At the r2SCAN+rVV10 level, a free-standing (110) film of 6 cation layers cut from polar orthorhombic (Pca21) Hf0.5Zr0.5O2 (polar axis c, Hf and Zr in alternate planes, bare) (remark: this method missed its lab check) shows an interlayer relaxation between cation layers 1 and 2 relative to the bulk (numbered from the surface, averaged over both faces) of -18.8 %, an interlayer relaxation between cation layers 2 and 3 relative to the bulk (numbered from the surface, averaged over both faces) of 9.6 % and an interlayer relaxation between cation layers 3 and 4 relative to the bulk (numbered from the surface, averaged over both faces) of -9.8 %.
According to PBE0-D3(BJ)//ωB97X-D3(BJ), gaseous CI4 (name: tetraiodomethane) (remark: not checked against measurements) has an ionization energy (adiabatic, cation rearranged) of 8.78 eV, a vertical electron affinity of 1.75 eV, an adiabatic electron affinity of 2.34 eV and a vertical detachment energy of the anion of 2.39 eV.
According to DFT (r2SCAN), Cl on O's site in monoclinic ZrO2 (space group P21/c) (charge +1, on the O site with 3 Zr at 2.05 to 2.16 Å) (remark: such values missed their lab check) has an initial-state O 1s BE shift vs. pristine bulk (one atom, 2.6 Å from defect center) of 0.10 eV, an initial-state O 1s BE shift vs. pristine bulk (one atom at 2.7 Å from the defect center, lower-valued of 2 distinct environments there) of 0.01 eV, an O 1s BE(defective) − BE(pristine), initial state only, single atom, higher-valued of 2 kinds of site at 2.7 Å from the defect centre of 0.21 eV, an initial-state O 1s BE shift vs. pristine bulk (one atom at 2.8 Å from the defect center, lower-valued of 2 distinct environments there) of 0.16 eV, an O 1s BE(defective) − BE(pristine), initial state only, single atom, higher-valued of 2 kinds of site at 2.8 Å from the defect centre of 0.22 eV and a mean initial-state O 1s binding energy shift from the pristine crystal for 2 atoms at 3.0 Å from the defect centre, 3rd highest in value of 3 inequivalent sets there of 0.11 eV.
At the rev-vdW-DF2 level, the band of the C-C stretch of CH bonded to two C and Ru (mixed with the bend of CH bonded to two C and Ru; the 4th highest in wavenumber of 4 such; one mode per cell) at the reacting site after the step aniline → NHPh* + H* (aniline dissociates at a bond to H) on adsorbate-free Ru(0001) (slab model with a cell area of 1.0 nm²) (remark: such values missed their lab check in r2SCAN+rVV10; the product may have lower forms) shows a harmonic frequency ω of 916 1/cm.